Simulation summary

formula, system, theory, result
gaseous hfac, name: the neutral radical of the hexafluoroacetylacetonato ligand, ωB97X-D3(BJ), Hirshfeld ρs per O atom 0.23; lowest Hirshfeld spin population on one C atom that bears no H -0.01; highest Hirshfeld spin population on one C atom that bears no H 0.00; integrated spin density on the CH fragment (Hirshfeld partitioning) 0.57; Hirshfeld ρs per F atom 0.00
gaseous SO2I2⁺, "doublet, in loosely held pieces, cation of: diiododioxosulfur", ωB97X-D3(BJ), Hirshfeld ρs per O atom 0.00; least positive Hirshfeld spin population of any iodine atom 0.47; maximum Hirshfeld spin population on a single I atom 0.52